SevenNet-l3i5 (machine-learned potential) gives ZrHfCu (space group #129) a formation energy of -0.15 eV per atom.
rVV10 predicts that C4HN5 (space group #14) (ε_biax = +0.8% in the (010) plane) has an electron effective mass of 2.51 electron masses.
GGA-PBEsol gives Na2HgSnS2Te2 (space group #42) (+1.5% [001] uniaxial strain) a volume of 32.0 Å³ per atom.
r²SCAN gives HgMg3S3Te (space group #160) a shear modulus (Hill average) of 17.13 GPa, a Young's modulus (Hill average) of 46.33 GPa, an elastic constant C11 of 82.44 GPa, an elastic constant C12 of 39.85 GPa and an elastic constant C13 of 34.45 GPa.